According to r²SCAN+rVV10 shifted to the HSE06 gap, C16H20Br6N6O2Re [P-1] has an index of refraction at 47° to the a-axis for a wavelength of 589 nm of 1.77, an index of refraction at 589 nm along a principal axis tilted 22° from b of 1.97 and an index of refraction at 589 nm for light polarized 31° from the c-axis of 2.04.